{"compound": "CdZnO2", "space_group": "P3m1", "system": "+1.5% biaxial strain in the (0001) plane", "method": "DFT (r2SCAN)", "E(ε) − E(0) [meV atom⁻¹]": 2.597, "half-trace of the in-plane stress tensor (compression negative) [GPa]": 2.008}
{"compound": "Sc3In2N5", "space_group": "C2/m", "system": "-2.25% uniaxial strain along [001]", "method": "PET-OMat-S+D3(BJ) (machine-learned potential)", "E(ε) − E(0) [meV atom⁻¹]": 5.909, "stress along the uniaxial loading direction (positive for tension) [GPa]": -7.145}
{"compound": "Fe4Ni", "space_group": "Fmmm, No. 69", "system": "under biaxial strain of -0.5% in the (001) plane", "method": "PET-OMat-S (machine-learned potential)", "E(ε) − E(0) [meV atom⁻¹]": 0.525, "half-trace of the in-plane stress tensor (compression negative) [GPa]": -1.477}
{"compound": "tetragonal Nb5Ge3", "system": "under biaxial strain of +1% in the (001) plane", "method": "MACE-MPA-0 (machine-learned potential)", "E(ε) − E(0) [meV atom⁻¹]": 3.586, "half-trace of the in-plane stress tensor (compression negative) [GPa]": 3.342}
{"compound": "Cu12Sn3Sb", "space_group": "Pmm2, No. 25", "system": "under biaxial strain of +1.5% in the (001) plane, other dimensions fixed", "method": "PET-OMat-S (machine-learned potential)", "E(ε) − E(0) [meV atom⁻¹]": 4.676, "half-trace of the in-plane stress tensor (compression negative) [GPa]": 3.362}
{"compound": "ordered Ge0.75Si0.25O2", "space_group": "P2, No. 3", "system": "under biaxial strain of +1% in the (001) plane", "method": "DFT (r2SCAN)", "E(ε) − E(0) [meV atom⁻¹]": 2.572, "half-trace of the in-plane stress tensor (compression negative) [GPa]": 5.002}
{"compound": "K2BaSi4", "space_group": "Ima2, No. 46", "system": "under uniaxial strain of +1.6% in the [010] direction", "method": "DFT-PBE", "E(ε) − E(0) [meV atom⁻¹]": 0.508, "stress along the uniaxial loading direction (positive for tension) [GPa]": 0.327}
{"compound": "wurtzite Si0.5Ge0.5", "system": "under biaxial strain of +3.6% in the (0001) plane, other dimensions fixed", "method": "GFN1-xTB (tight binding)", "E(ε) − E(0) [meV atom⁻¹]": 30.10, "half-trace of the in-plane stress tensor (compression negative) [GPa]": 5.124}
{"compound": "hydrophilite (CaCl2)", "system": "under biaxial strain of -2.4% in the (010) plane", "method": "DFT-PBE", "E(ε) − E(0) [meV atom⁻¹]": 3.202, "half-trace of the in-plane stress tensor (compression negative) [GPa]": -0.677}
{"compound": "Ge2SiC", "space_group": "P3m1", "system": "+1.5% biaxial strain in the (0001) plane", "method": "PET-MAD-S 1.6 (machine-learned potential)", "E(ε) − E(0) [meV atom⁻¹]": 4.793, "half-trace of the in-plane stress tensor (compression negative) [GPa]": 3.037}
{"compound": "La2MnSnO6", "space_group": "C2/m", "system": "+2% uniaxial strain along [100]", "method": "PET-OMat-S (machine-learned potential)", "E(ε) − E(0) [meV atom⁻¹]": 2.196, "stress along the uniaxial loading direction (positive for tension) [GPa]": 2.506}
{"compound": "Li2PdO2", "space_group": "Immm, No. 71", "system": "under biaxial strain of +3% in the (100) plane", "method": "DFT-PBE", "E(ε) − E(0) [meV atom⁻¹]": 8.533, "half-trace of the in-plane stress tensor (compression negative) [GPa]": 4.422}
{"compound": "HfSnS4", "space_group": "P-3m1, No. 164", "system": "under biaxial strain of +0.8% in the (0001) plane", "method": "PBE+D3(BJ)", "E(ε) − E(0) [meV atom⁻¹]": 1.335, "half-trace of the in-plane stress tensor (compression negative) [GPa]": 1.266}
{"compound": "WTi3Si4", "space_group": "Pm, No. 6", "system": "under uniaxial strain of -1% in the [100] direction", "method": "PET-OMat-S (machine-learned potential)", "E(ε) − E(0) [meV atom⁻¹]": 1.315, "stress along the uniaxial loading direction (positive for tension) [GPa]": -2.945}
{"compound": "In3Ga3NAs5", "space_group": "Pm, No. 6", "system": "under uniaxial strain of +1.6% in the [001] direction, other dimensions fixed", "method": "PET-OMat-S (machine-learned potential)", "E(ε) − E(0) [meV atom⁻¹]": 2.287, "stress along the uniaxial loading direction (positive for tension) [GPa]": 1.861}
{"compound": "Co2Cu3", "space_group": "R-3m, No. 166", "system": "under biaxial strain of -0.5% in the (0001) plane", "method": "MEAM (force field)", "E(ε) − E(0) [meV atom⁻¹]": 0.554, "half-trace of the in-plane stress tensor (compression negative) [GPa]": -1.536}
{"compound": "NbWAl10", "space_group": "P312, No. 149", "system": "under biaxial strain of +3% in the (0001) plane, other dimensions fixed", "method": "DFT-PBE", "E(ε) − E(0) [meV atom⁻¹]": 22.29, "half-trace of the in-plane stress tensor (compression negative) [GPa]": 6.964}
{"compound": "HfZrWC", "space_group": "P-6m2, No. 187", "system": "under uniaxial strain of -1% in the [0001] direction", "method": "PET-OMat-S (machine-learned potential)", "E(ε) − E(0) [meV atom⁻¹]": 1.194, "stress along the uniaxial loading direction (positive for tension) [GPa]": -2.335}
{"compound": "Ti4AlN3 MAX phase", "system": "under biaxial strain of +2% in the (0001) plane", "method": "PET-MAD-S 1.6 (machine-learned potential)", "E(ε) − E(0) [meV atom⁻¹]": 10.53, "half-trace of the in-plane stress tensor (compression negative) [GPa]": 7.306}
{"compound": "ordered AlP0.5As0.25Sb0.25", "space_group": "Pmm2, No. 25", "system": "under uniaxial strain of -2% in the [010] direction", "method": "DFT (r2SCAN)", "E(ε) − E(0) [meV atom⁻¹]": 3.600, "stress along the uniaxial loading direction (positive for tension) [GPa]": -2.489}
{"compound": "ordered WSe1.5Te0.5", "space_group": "P-3m1, No. 164", "system": "strained +1.8% in shear between [1-100] and [11-20]", "method": "rVV10", "E(ε) − E(0) [meV atom⁻¹]": 1.458, "τ_shear [GPa]": 1.148}
{"compound": "SiO2", "space_group": "P6_222, No. 180", "system": "strained +1.5% in shear between [1-100] and [11-20]", "method": "PET-OMAD-S (machine-learned potential)", "E(ε) − E(0) [meV atom⁻¹]": 0.501, "τ_shear [GPa]": 0.778}
{"compound": "magnesite (MgCO3)", "space_group": "R-3c", "system": "+3% biaxial strain in the (11-20) plane", "method": "DFT-PBE", "E(ε) − E(0) [meV atom⁻¹]": 9.888, "half-trace of the in-plane stress tensor (compression negative) [GPa]": 5.486}
{"compound": "SnS2", "system": "atomically thin sheet, ε_biax = +3% in plane", "method": "PBE+D3(BJ)", "E(ε) − E(0) [meV atom⁻¹]": 17.97, "avg. in-plane σ2D (tension > 0) [N/m]": 2.375}